First-principles data

Cd3ZnTe4 (Cm, no. 8) was studied in r2SCAN meta-GGA, where its lattice constant a equals 16.90 Å, its lattice constant b equals 4.547 Å, its lattice constant c equals 7.882 Å, its density equals 5.652 g/cm³, its mean distance to the nearest neighbour equals 2.746 Å and its β of the conventional cell equals 117.7 °.